First-principles data

interstitial K near the Si(001)/Si₄O₅N₂ interface, 0.3 Å into the Si from interface 2, bonded to 1 H + 2 N + 6 O at charge +1, bonded to 1 H + 2 N + 2 O + 2 Si at charge -1 / HSE06 (remark: one site in one model; one charge is only metastable; includes a wider rearrangement of the stack; its depth differs with its charge; this method missed its lab check; includes rebonding) / vertical level above valence band of Si (charge 0 to +1): 0.31 eV / relaxation energy after the vertical transition (charge 0 to +1): 2.89 eV / mass-weighted displacement ΔQ between the charge states (+1/0): 20.9 amu^½ Å
missing Si atom close to the SiO₂/Si(111) heterointerface, Si side of interface 2, 4.7 Å in, site bound to 4 Si / HSE06 (remark: one site in one model; one charge is only metastable; a nearby site is lower; a lower state of another sort isn't counted; includes a wider rearrangement of the stack; its rebonding leaves an atom further out short of a bond; not converged with the cell's size; this method missed its lab check; includes rebonding) / vertical level above valence band of Si (charge +2 to +1): 0.07 eV / relaxation energy after the vertical transition (charge +2 to +1): 0.28 eV / mass-weighted displacement ΔQ between the charge states (+2/+1): 14.0 amu^½ Å
missing Si atom close to the Al₂O₃/Si(001) heterointerface, 3.0 Å into the Si from interface 2, the lower (001) face of Si against Al2O3, at a site bonded to 4 Si / HSE06 (remark: one site in one model; a metastable level; includes a wider rearrangement of the stack; not converged with the cell's size; an unsure charge correction; this method missed its lab check; includes rebonding) / vertical level above valence band of Si (charge -4 to -3): 1.29 eV / mass-weighted displacement ΔQ between the charge states (-3/-4): 5.3 amu^½ Å
H interstitial near the interfaces of ZrO₂ on SiO₂ on Si(001), 0.7 Å into the amorphous SiO2 from interface 1, the upper (001) face of Si against SiO2, bonded to 2 Si at charge +1, bonded to 1 Zr at charge -1 / HSE06 (remark: one site in one model; a metastable level; its rebonding leaves an atom further out short of a bond; its depth differs with its charge; this method missed its lab check; includes rebonding) / vertical level above valence band of Si (charge 0 to +1): 0.14 eV / relaxation energy after the vertical transition (charge 0 to +1): 0.65 eV / mass-weighted displacement ΔQ between the charge states (+1/0): 8.8 amu^½ Å